Calculated properties

## Mg4SnS4Te (R3m, rhombohedral), on the lattice of Cd4SnS4Te
DFT (PBEsol) results
remark: without LO-TO splitting
top optical phonon: 319 cm-1

## VAu2 (I4/mmm)
r2SCAN meta-GGA results
remark: not the ground state; without LO-TO splitting
top optical phonon: 206 cm-1

## rutile SnO2 (P42/mnm), -4.5% uniaxial strain along [110]
r2SCAN meta-GGA results
remark: without LO-TO splitting
top optical phonon: 829 cm-1
lab value: unstrained SnO2 (rutile, P42/mnm): highest zone-centre phonon = 777 cm⁻¹ (single crystal, B2g mode)

## BeHg5Se4Te2 (P3m1, trigonal)
PET-OMAD-S (machine-learned potential) results
remark: without LO-TO splitting
top optical phonon: 459 cm-1

## Ag2HgSnS3Te (Cm)
DFT (PBEsol) results
remark: without LO-TO splitting
top optical phonon: 321 cm-1

## InAl5Sb6 (C222, orthorhombic)
r2SCAN meta-GGA results
remark: without LO-TO splitting
top optical phonon: 334 cm-1

## ZrAuGe2 (P4/nmm, tetragonal)
DFT (PBEsol) results
remark: without LO-TO splitting
top optical phonon: 219 cm-1

## FeCoNi2 (P4/mmm, tetragonal), +2% biaxial strain in the (001) plane
r2SCAN meta-GGA results
remark: without LO-TO splitting
top optical phonon: 286 cm-1

## magnesium boron nitride (P4/mmm, tetragonal)
PET-OMat-S (machine-learned potential) results
remark: without LO-TO splitting
top optical phonon: 1723 cm-1

## kotulskite (palladium monotelluride), -1.5% uniaxial strain along [0001]
PET-OMat-S (machine-learned potential) results
remark: without LO-TO splitting
top optical phonon: 185 cm-1

## Ti3Pt (Pm-3n), at 1.5 GPa
HSE06 hybrid DFT results
remark: without LO-TO splitting
top optical phonon: 310 cm-1

## cobalt monoboride (P63/mmc, hexagonal)
DFT-LDA results
remark: without LO-TO splitting
top optical phonon: 797 cm-1

## Fr2CuAgTiS4 (C222, orthorhombic)
DFT (PBEsol) results
remark: without LO-TO splitting
top optical phonon: 421 cm-1

## InBiO4 (P2/c, monoclinic), -1.5% biaxial strain in the (001) plane
PET-OMAD-S (machine-learned potential) results
remark: without LO-TO splitting
top optical phonon: 652 cm-1

## LiAg2Si (Fm-3m, cubic)
HISS results
remark: without LO-TO splitting
top optical phonon: 342 cm-1

## H3F2 (P1, triclinic), at 4.5 GPa
rVV10 results
remark: without LO-TO splitting
top optical phonon: 4380 cm-1

## YCd2BiO6 (R3, rhombohedral)
r2SCAN meta-GGA results
remark: without LO-TO splitting
top optical phonon: 634 cm-1

## Pd2In (R3m, rhombohedral)
DFT (PBEsol) results
remark: without LO-TO splitting
top optical phonon: 208 cm-1

## CaLuS2 (P63/mmc, hexagonal)
DFT (PBEsol) results
remark: without LO-TO splitting
top optical phonon: 307 cm-1

## CsNaK2I4 (P2/m)
HSE06 hybrid DFT results
remark: without LO-TO splitting
top optical phonon: 122 cm-1

## SrZrN2 (R-3m, rhombohedral)
r2SCAN meta-GGA results
remark: without LO-TO splitting
top optical phonon: 598 cm-1

## V3Mo3Au2 (R32, rhombohedral), on the lattice of V3Mo3Ni2
PET-OMat-S (machine-learned potential) results
remark: without LO-TO splitting
top optical phonon: 337 cm-1

## Hg3Cd5S5Se3 (P3m1, trigonal), on the lattice of Hg3Zn5S5Se3
PET-MAD-S 1.6 (machine-learned potential) results
remark: without LO-TO splitting
top optical phonon: 349 cm-1

## chalcopyrite AgAlS2 (I-42d), at 1 GPa
r2SCAN meta-GGA results
remark: without LO-TO splitting
top optical phonon: 450 cm-1